Formula & Space group & Method & Anisotropy constant K [MJ/m³] & Magnetic anisotropy energy (MAE) [meV per magnetic atom] & μ₀H_K [T] & Magnetic hardness parameter κ & Upper limit of the energy product [kJ/m³] & Spin magnetization [T] \\
\hline
Co$_2$Ni$_3$Pt$_2$ & C2/m, #12 & r²SCAN with spin–orbit coupling & 5.55 & 0.59 & 15 & 2.76 & 182 & 0.96 \\